DFT results

formula; symmetry; theory; remark; theoretical band gap [eV]
Hf₂RuPdAs₂; I4̄2d, tetragonal; DFT-PBEsol; doubtful: two programs disagree under PBEsol; 0.26